Simulation summary

We ran r2SCAN meta-GGA on a freestanding 0.67-nm-thick (111)-oriented thin film of iridium (Fm-3m, No. 225) (3 atomic planes, ordered array of 7.8 Cl adatoms per nm² on the upper surface, at 300 K, current flow in the [10-1] direction) (remark: not checked against measurements; the adsorbed atoms are so close that they probably repel and overlap) and found that its ballistic conductance per unit width at E − EF = -0.2 eV is 13.5 G₀/nm, its ballistic conductance per unit width at E − EF = -0.1 eV is 13.3 G₀/nm, its ballistic conductance per unit width at E − EF = +0.1 eV is 13.5 G₀/nm and its ballistic conductance per unit width at E − EF = +0.2 eV is 13.8 G₀/nm.
When a freestanding 0.78-nm-thick (111)-oriented thin film of ruthenium aluminide (Pm-3m, No. 221) (9 atomic layers, Al-terminated on both sides, ordered Cl adlayer of 6.5 atoms/nm² on the top surface, T = 300 K, transport along [10-1]) is calculated with RPBE on rescaled r²SCAN geometries (remark: not checked against measurements), the ballistic conductance per unit width at E − EF = -0.2 eV is 6.86 G₀/nm, the ballistic conductance per unit width at E − EF = -0.1 eV is 6.34 G₀/nm, the ballistic conductance per unit width at E − EF = +0.1 eV is 6.87 G₀/nm and the ballistic conductance per unit width at E − EF = +0.2 eV is 6.84 G₀/nm.
We ran PBEsol on rescaled r²SCAN geometries on a freestanding 0.65-nm-thick (0001)-oriented thin film of osmium (P63/mmc, No. 194) (3 atomic layers thick, [11-20] transport direction, T = 300 K) (remark: not checked against measurements) and found that its width-normalized ballistic conductance is 12.5 G₀/nm, its Sharvin conductance per unit area is 1.50 ×10¹⁵ S/m², its Sharvin conductance per unit area relative to the bulk value is 1.26 and its conductivity ratio σ/σ_bulk assuming equal, constant relaxation times is 1.09.
We ran RPBE on rescaled r²SCAN geometries on a freestanding 1.75-nm-thick (11-20)-oriented thin film of tungsten carbide (P-6m2, No. 187) (12 atomic layers thick, [1-100] transport direction, T = 300 K) (remark: not checked against measurements; functionals differ widely on its moments; another spin state competes) and found that its width-normalized ballistic conductance is 6.22 G₀/nm, its Sharvin conductance per unit area is 0.274 ×10¹⁵ S/m², its Sharvin conductance per unit area relative to the bulk value is 0.995 and its conductivity ratio σ/σ_bulk assuming equal, constant relaxation times is 0.724.
We ran PBEsol on rescaled r²SCAN geometries on a freestanding 0.51-nm-thick (111)-oriented thin film of cobalt monosilicide (P213, No. 198) (8 atomic layers thick, inequivalent surfaces, Co termination on top, cleaved 0.71 Å above the next Si plane, current in the [1-21] direction at 300 K) (remark: not checked against measurements; a lower magnetic state may have been missed; functionals differ widely on its moments) and found that its ballistic conductance per unit width at E − EF = -0.2 eV is 1.81 G₀/nm, its ballistic conductance per unit width at E − EF = -0.1 eV is 2.22 G₀/nm, its ballistic conductance per unit width at E − EF = +0.1 eV is 2.42 G₀/nm and its ballistic conductance per unit width at E − EF = +0.2 eV is 2.16 G₀/nm.
We ran DFT (PBEsol) on a freestanding 1.73-nm-thick (100)-oriented thin film of cobalt (Fm-3m, No. 225) (10 atomic layers thick, [001] transport direction, T = 300 K) (remark: not checked against measurements) and found that its width-normalized ballistic conductance is 33.8 G₀/nm, its Sharvin conductance per unit area is 1.51 ×10¹⁵ S/m², its Sharvin conductance per unit area relative to the bulk value is 0.867, its conductivity ratio σ/σ_bulk assuming equal, constant relaxation times is 0.847 and its ratio of majority-spin to total ballistic conductance is 33 %.
We ran r2SCAN meta-GGA on a free-standing 2.95 nm thick (110) film of RhAl (Pm-3m) (14 atomic layers, 300 K, current along [1-10]) (remark: not checked against measurements) and found that its ballistic conductance per unit width at E − EF = -0.2 eV is 13.1 G₀/nm, its ballistic conductance per unit width at E − EF = -0.1 eV is 13.1 G₀/nm, its ballistic conductance per unit width at E − EF = +0.1 eV is 14.5 G₀/nm and its ballistic conductance per unit width at E − EF = +0.2 eV is 16.6 G₀/nm.
We ran RPBE on rescaled r²SCAN geometries on a freestanding 1.23-nm-thick (100)-oriented thin film of elemental silver (Fm-3m, No. 225) (6 atomic layers thick, [001] transport direction, T = 300 K) (remark: not checked against measurements) and found that its width-normalized ballistic conductance is 12.5 G₀/nm, its Sharvin conductance per unit area is 0.764 ×10¹⁵ S/m², its Sharvin conductance per unit area relative to the bulk value is 0.929 and its conductivity ratio σ/σ_bulk assuming equal, constant relaxation times is 0.890.
We ran RPBE on rescaled r²SCAN geometries on a freestanding 1.23-nm-thick (111)-oriented thin film of cobalt disilicide (Fm-3m, No. 225) (conduction along [1-21] at 300 K, slab of 12 atomic layers cleaved to leave Si 0.77 Å above the underlying Co plane on each face, ordered array of 8.2 N adatoms per nm² on the upper face) (remark: not checked against measurements) and found that its width-normalized ballistic conductance is 11.2 G₀/nm, its Sharvin conductance per unit area is 0.697 ×10¹⁵ S/m², its Sharvin conductance per unit area relative to the bulk value is 0.874, its conductivity ratio σ/σ_bulk assuming equal, constant relaxation times is 0.576 and its ballistic conductance relative to the clean film along the same crystal direction is 0.839.
We ran RPBE on rescaled r²SCAN geometries on a freestanding 0.89-nm-thick (110)-oriented thin film of molybdenum (Im-3m, No. 229) (4 atomic layers thick, [1-1-1] transport direction, T = 300 K) (remark: not checked against measurements) and found that its width-normalized ballistic conductance is 18.8 G₀/nm, its Sharvin conductance per unit area is 1.62 ×10¹⁵ S/m², its Sharvin conductance per unit area relative to the bulk value is 1.33 and its conductivity ratio σ/σ_bulk assuming equal, constant relaxation times is 1.07.
We ran RPBE on rescaled r²SCAN geometries on a freestanding 2.38-nm-thick (111)-oriented thin film of gold (Fm-3m, No. 225) (10 atomic layers thick, [10-1] transport direction, T = 300 K) (remark: not checked against measurements) and found that its ballistic conductance per unit width at E − EF = -0.2 eV is 26.4 G₀/nm, its ballistic conductance per unit width at E − EF = -0.1 eV is 26.7 G₀/nm, its ballistic conductance per unit width at E − EF = +0.1 eV is 27.6 G₀/nm and its ballistic conductance per unit width at E − EF = +0.2 eV is 27.9 G₀/nm.
We ran PBEsol on rescaled r²SCAN geometries on a freestanding 0.67-nm-thick (111)-oriented thin film of tantalum metal (Im-3m, No. 229) (7 atomic layers thick, [1-21] transport direction, T = 300 K) (remark: not checked against measurements; functionals differ widely on its moments) and found that its ballistic conductance per unit width at E − EF = -0.2 eV is 6.52 G₀/nm, its ballistic conductance per unit width at E − EF = -0.1 eV is 6.71 G₀/nm, its ballistic conductance per unit width at E − EF = +0.1 eV is 6.05 G₀/nm and its ballistic conductance per unit width at E − EF = +0.2 eV is 4.85 G₀/nm.
We ran RPBE on rescaled r²SCAN geometries on a freestanding 1.8-nm-thick (112)-oriented thin film of tantalum arsenide (I41md, No. 109) ([1-10] transport at 300 K, 16 atomic planes, top and bottom surfaces differ, upper one terminated by Ta) (remark: not checked against measurements; functionals differ widely on its moments) and found that its width-normalized ballistic conductance is 2.85 G₀/nm, its Sharvin conductance per unit area is 0.121 ×10¹⁵ S/m², its Sharvin conductance per unit area relative to the bulk value is 2.79, its conductivity ratio σ/σ_bulk assuming equal, constant relaxation times is 0.851 and its ratio of majority-spin to total ballistic conductance is 42 %.
When a freestanding 1.14-nm-thick (100)-oriented thin film of metallic rhodium (Fm-3m, No. 225) (6 atomic layers thick, [011] transport direction, T = 300 K) is calculated with RPBE on rescaled r²SCAN geometries (remark: not checked against measurements), the ballistic conductance per unit width at E − EF = -0.2 eV is 27.1 G₀/nm, the ballistic conductance per unit width at E − EF = -0.1 eV is 27.0 G₀/nm, the ballistic conductance per unit width at E − EF = +0.1 eV is 26.2 G₀/nm and the ballistic conductance per unit width at E − EF = +0.2 eV is 26.6 G₀/nm.
We ran PBEsol on rescaled r²SCAN geometries on a freestanding 0.57-nm-thick (110)-oriented thin film of copper dialuminide (I4/mcm, No. 140) (5 atomic planes, both surfaces truncated at the Al plane 1.35 Å above the next Al plane, ordered array of 4.9 F adatoms per nm² on the upper surface, current in the [001] direction at 300 K) (remark: not checked against measurements) and found that its ballistic conductance per unit width at E − EF = -0.2 eV is 3.48 G₀/nm, its ballistic conductance per unit width at E − EF = -0.1 eV is 4.17 G₀/nm, its ballistic conductance per unit width at E − EF = +0.1 eV is 4.71 G₀/nm and its ballistic conductance per unit width at E − EF = +0.2 eV is 3.76 G₀/nm.
When a freestanding 0.67-nm-thick (100)-oriented thin film of trimolybdenum silicide (Pm-3n, No. 223) (5 atomic planes ending in Mo/Si at each surface, along whichever <100> direction in the film plane conducts better, 300 K) is calculated with PBEsol on rescaled r²SCAN geometries (remark: not checked against measurements), the width-normalized ballistic conductance is 8.38 G₀/nm, the Sharvin conductance per unit area is 0.971 ×10¹⁵ S/m², the Sharvin conductance per unit area relative to the bulk value is 1.20 and the conductivity ratio σ/σ_bulk assuming equal, constant relaxation times is 0.959.
When a freestanding 0.18-nm-thick (100)-oriented thin film of copper (Fm-3m, No. 225) (1-atomic-layer slab, [011] transport direction, 300 K) is calculated with RPBE on rescaled r²SCAN geometries (remark: not checked against measurements), the width-normalized ballistic conductance is 3.11 G₀/nm, the Sharvin conductance per unit area is 1.31 ×10¹⁵ S/m², the Sharvin conductance per unit area relative to the bulk value is 1.17 and the conductivity ratio σ/σ_bulk assuming equal, constant relaxation times is 1.32.
When a freestanding 0.74-nm-thick (111)-oriented thin film of nickel monoaluminide (Pm-3m, No. 221) (9 atomic layers, Al-terminated on both sides, ordered H adlayer of 7.1 atoms/nm² on the top surface, T = 300 K, transport along [10-1]) is calculated with PBEsol on rescaled r²SCAN geometries (remark: not checked against measurements), the width-normalized ballistic conductance is 6.74 G₀/nm, the Sharvin conductance per unit area is 0.702 ×10¹⁵ S/m², the Sharvin conductance per unit area relative to the bulk value is 0.681, the conductivity ratio σ/σ_bulk assuming equal, constant relaxation times is 0.620 and the ballistic conductance relative to the clean film along the same crystal direction is 0.695.
When a freestanding 0.41-nm-thick (111)-oriented thin film of cobalt aluminide (Pm-3m, No. 221) (5 atomic layers, Al-terminated on both sides, T = 300 K, transport along [10-1]) is calculated with RPBE on rescaled PBEsol geometries (remark: not checked against measurements), the ballistic conductance per unit width at E − EF = -0.2 eV is 4.97 G₀/nm, the ballistic conductance per unit width at E − EF = -0.1 eV is 5.33 G₀/nm, the ballistic conductance per unit width at E − EF = +0.1 eV is 3.13 G₀/nm and the ballistic conductance per unit width at E − EF = +0.2 eV is 3.59 G₀/nm.
We ran r2SCAN meta-GGA on a freestanding 0.69-nm-thick (112)-oriented thin film of titanium trialuminide (I4/mmm, No. 139) (D022 structure, 3 atomic layers, 300 K, current along [11-1]) (remark: not checked against measurements; magnetic here, unlike the bulk, perhaps spuriously; functionals differ widely on its moments) and found that its width-normalized ballistic conductance is 3.37 G₀/nm, its Sharvin conductance per unit area is 0.381 ×10¹⁵ S/m², its Sharvin conductance per unit area relative to the bulk value is 0.738, its conductivity ratio σ/σ_bulk assuming equal, constant relaxation times is 0.512 and its ratio of majority-spin to total ballistic conductance is 54 %.
When a free-standing 0.62 nm thick (111) film of NiSi2 (Fm-3m) (6 atomic layers, both faces Si-terminated and cut 0.78 Å above the next Ni layer, with 8 N atoms/nm² adsorbed in an ordered layer on the top face, 300 K, current along [10-1]) is calculated with PBEsol on rescaled r²SCAN geometries (remark: not checked against measurements), the ballistic conductance per unit width at E − EF = -0.2 eV is 4.17 G₀/nm, the ballistic conductance per unit width at E − EF = -0.1 eV is 3.72 G₀/nm, the ballistic conductance per unit width at E − EF = +0.1 eV is 3.29 G₀/nm and the ballistic conductance per unit width at E − EF = +0.2 eV is 3.18 G₀/nm.
When a freestanding 1.13-nm-thick (110)-oriented thin film of molybdenum disilicide (I4/mmm, No. 139) (5 atomic planes, ordered array of 5.6 O adatoms per nm² on the upper surface, at 300 K, current flow in the [1-10] direction) is calculated with PBEsol on rescaled r²SCAN geometries (remark: not checked against measurements), the width-normalized ballistic conductance is 4.51 G₀/nm, the Sharvin conductance per unit area is 0.309 ×10¹⁵ S/m², the Sharvin conductance per unit area relative to the bulk value is 2.54, the conductivity ratio σ/σ_bulk assuming equal, constant relaxation times is 1.55 and the ballistic conductance relative to the clean film along the same crystal direction is 0.760.
We ran PBEsol + non-self-consistent spin-orbit coupling on rescaled r²SCAN geometries on a freestanding 1.3-nm-thick (0001)-oriented thin film of tantalum mononitride (P-6m2, No. 187) (9 atomic layers, Ta-terminated on both sides, T = 300 K, transport along [1-100]) (remark: not checked against measurements; functionals differ widely on its moments) and found that its width-normalized ballistic conductance is 8.09 G₀/nm, its Sharvin conductance per unit area is 0.485 ×10¹⁵ S/m², its Sharvin conductance per unit area relative to the bulk value is 25.6 and its conductivity ratio σ/σ_bulk assuming equal, constant relaxation times is 25.2.
When a freestanding 0.9-nm-thick (110)-oriented thin film of tungsten (Im-3m, No. 229) (4 atomic layers thick, [001] transport direction, T = 300 K) is calculated with r2SCAN meta-GGA (remark: not checked against measurements), the width-normalized ballistic conductance is 16.0 G₀/nm, the Sharvin conductance per unit area is 1.38 ×10¹⁵ S/m², the Sharvin conductance per unit area relative to the bulk value is 1.58 and the conductivity ratio σ/σ_bulk assuming equal, constant relaxation times is 1.35.
We ran r2SCAN meta-GGA on a freestanding 0.32-nm-thick (11-20)-oriented thin film of palladium silicide (P-62m, No. 189) ([0001] transport at 300 K, asymmetrically terminated film of 5 atomic planes, Pd outermost on top with the next Pd plane 0.44 Å below the cut) (remark: not checked against measurements) and found that its width-normalized ballistic conductance is 1.89 G₀/nm, its Sharvin conductance per unit area is 0.451 ×10¹⁵ S/m², its Sharvin conductance per unit area relative to the bulk value is 0.962 and its conductivity ratio σ/σ_bulk assuming equal, constant relaxation times is 0.508.
We ran r2SCAN meta-GGA on a freestanding 0.56-nm-thick (100)-oriented thin film of platinum silicide (Pnma, No. 62) ([001] transport at 300 K, 8 atomic layers, two Si-terminated surfaces with an as-cut outer Si–Pt interlayer distance of 0.96 Å) (remark: not checked against measurements) and found that its width-normalized ballistic conductance is 5.08 G₀/nm, its Sharvin conductance per unit area is 0.701 ×10¹⁵ S/m², its Sharvin conductance per unit area relative to the bulk value is 1.79 and its conductivity ratio σ/σ_bulk assuming equal, constant relaxation times is 1.25.
We ran PBEsol on rescaled r²SCAN geometries on a freestanding 3.06-nm-thick (100)-oriented thin film of scandium trialuminide (Pm-3m, No. 221) (15 atomic layers, Al-terminated on both sides, T = 300 K, transport along [011]) (remark: not checked against measurements) and found that its ballistic conductance per unit width at E − EF = -0.2 eV is 20.9 G₀/nm, its ballistic conductance per unit width at E − EF = -0.1 eV is 20.6 G₀/nm, its ballistic conductance per unit width at E − EF = +0.1 eV is 19.3 G₀/nm and its ballistic conductance per unit width at E − EF = +0.2 eV is 19.3 G₀/nm.
We ran DFT (PBEsol) on a freestanding 0.39-nm-thick (100)-oriented thin film of platinum (Fm-3m, No. 225) (2 atomic layers thick, [011] transport direction, T = 300 K) (remark: not checked against measurements) and found that its ballistic conductance per unit width at E − EF = -0.2 eV is 6.04 G₀/nm, its ballistic conductance per unit width at E − EF = -0.1 eV is 6.76 G₀/nm, its ballistic conductance per unit width at E − EF = +0.1 eV is 9.13 G₀/nm and its ballistic conductance per unit width at E − EF = +0.2 eV is 8.79 G₀/nm.
When a freestanding 1.75-nm-thick (0001)-oriented thin film of molybdenum phosphide (P-6m2, No. 187) (11 atomic layers, P-terminated on both sides, T = 300 K, transport along [1-100]) is calculated with PBEsol + non-self-consistent spin-orbit coupling on rescaled r²SCAN geometries (remark: not checked against measurements), the ballistic conductance per unit width at E − EF = -0.2 eV is 8.68 G₀/nm, the ballistic conductance per unit width at E − EF = -0.1 eV is 9.57 G₀/nm, the ballistic conductance per unit width at E − EF = +0.1 eV is 14.0 G₀/nm and the ballistic conductance per unit width at E − EF = +0.2 eV is 12.7 G₀/nm.
We ran PBEsol on rescaled r²SCAN geometries on a free-standing 0.84 nm thick (0001) film of VSi2 (P6222) (4 atomic layers, 300 K, current along [11-20]) (remark: not checked against measurements) and found that its ballistic conductance per unit width at E − EF = -0.2 eV is 4.91 G₀/nm, its ballistic conductance per unit width at E − EF = -0.1 eV is 5.06 G₀/nm, its ballistic conductance per unit width at E − EF = +0.1 eV is 4.84 G₀/nm and its ballistic conductance per unit width at E − EF = +0.2 eV is 4.50 G₀/nm.
When a freestanding 1.17-nm-thick (100)-oriented thin film of niobium phosphide (I41md, No. 109) (7 atomic layers thick, [001] transport direction, T = 300 K) is calculated with RPBE on rescaled r²SCAN geometries (remark: not checked against measurements; functionals differ widely on its moments), the width-normalized ballistic conductance is 1.72 G₀/nm, the Sharvin conductance per unit area is 0.113 ×10¹⁵ S/m², the Sharvin conductance per unit area relative to the bulk value is 4.29, the conductivity ratio σ/σ_bulk assuming equal, constant relaxation times is 2.13 and the ratio of majority-spin to total ballistic conductance is 64 %.
We ran r2SCAN meta-GGA on a free-standing 1.07 nm thick (001) film of TiSi2 (Fddd) (with a the shortest axis and c the longest, 5 atomic layers, 300 K, current along [100]) (remark: not checked against measurements; magnetic here, unlike the bulk, perhaps spuriously; functionals differ widely on its moments) and found that its ballistic conductance per unit width at E − EF = -0.2 eV is 6.81 G₀/nm, its ballistic conductance per unit width at E − EF = -0.1 eV is 5.91 G₀/nm, its ballistic conductance per unit width at E − EF = +0.1 eV is 6.88 G₀/nm and its ballistic conductance per unit width at E − EF = +0.2 eV is 7.54 G₀/nm.